Simulation summary

| Formula | Symmetry | Case | Functional | Remark | Ballistic conductance (Fermi level shifted by -0.2 eV) [G₀] | Ballistic conductance (Fermi level shifted by -0.1 eV) [G₀] | Ballistic conductance (Fermi level shifted by +0.1 eV) [G₀] | Ballistic conductance (Fermi level shifted by +0.2 eV) [G₀] |
|---|---|---|---|---|---|---|---|---|
| Os | P63/mmc | suspended 0.96 nm diameter [2-1-10]-oriented nanowire, 14 atoms per repeat, 300 K, current along the wire | PBEsol + non-self-consistent spin-orbit coupling on rescaled r2SCAN geometries | not checked against measurements; functionals differ widely on its moments | 12.1 | 13.2 | 13.2 | 13.3 |
| Ag | Fm-3m | free-standing 0.77 nm diameter [111] nanowire, 19 atoms per repeat, 300 K, current along the wire | r2SCAN | not checked against measurements | 5.82 | 5.96 | 4.53 | 4.00 |